DFT results

We ran HSEsol on Al5Si18C20PN4 in P1, No. 1 and found that its net magnetic moment is 0.00 μB per atom.
We ran r²SCAN on ZnBeGe2As4 in Pc, No. 7 and found that its formation energy is -0.22 eV per atom.
When Nb6Ir2B9 in Fmmm is calculated with r²SCAN, the density is 9.48 g/cm³, the energy above competing phases is 82 meV/atom, the cohesive energy is 7.08 eV/atom and the states at Fermi level is 0.33 per eV per atom.
We ran r²SCAN on ZnCd4Te2Se3 in R3m, No. 160 and found that its volume is 30.0 Å³ per atom.
When Pt3AgF16 in P-1, No. 2 is calculated with r²SCAN, the density is 6.02 g/cm³, the energy above competing phases is 1 meV/atom, the cohesive energy is 3.08 eV/atom and the states at Fermi level is 0.40 per eV per atom.
When NiCoSb2 in P-3m1, No. 164 is calculated with r²SCAN, the calculated band gap is 0.00 eV.
We ran r²SCAN on Sn3La5C in P63/mcm, No. 193 and found that its density is 6.41 g/cm³, its energy above competing phases is 47 meV/atom, its cohesive energy is 4.87 eV/atom and its states at Fermi level is 0.74 per eV per atom.
We ran HSE06 on GeSi11C12 in Pm, No. 6 and found that its calculated band gap is 3.09 eV.
We ran r2SCAN+rVV10 on the (211) surface of BiSn2Ba in P4/mmm, No. 123 (remark: perhaps lowered by a distortion) and found that its surface energy is 0.39 J/m².
When Cu6BC5N2 in P3m1, No. 156 is calculated with r2SCAN+rVV10, the density is 6.55 g/cm³, the energy above competing phases is 214 meV/atom, the cohesive energy is 5.65 eV/atom and the states at Fermi level is 0.17 per eV per atom.
When CsRb2Mg2Cl7 in I4/mmm is calculated with r2SCAN+rVV10, the volume is 27.2 Å³ per atom.
We ran r²SCAN on SrGe (strontium monogermanide) in P212121, No. 19 and found that its shear modulus is 23 GPa and its Young's modulus is 57 GPa.
When Dy8Si8O27 in P2/m, No. 10 is calculated with r²SCAN, the formation energy is -3.46 eV per atom.
When a neutral N vacancy in Be4ThN4 in I41/amd is calculated with r²SCAN, the change of the net moment by a vacancy is 0.00 μB.
When the (111) surface of Be2SiS2Br4 in Fdd2, No. 43 is calculated with r²SCAN, the surface energy is 0.17 J/m².
When BiSc4NdSb4 in I4/m, No. 87 (face: (0 0 1)) is calculated with r²SCAN, the mean surface energy of the equilibrium shape is 0.54 J/m², the share of the equilibrium shape on its main form of face is 63 %, the flatness of the equilibrium shape is 1.16, the elongation of the equilibrium shape is 1, the sphericity of the equilibrium shape is 0.80 and the formation energy of a 5 nm particle is -0.952 eV per atom.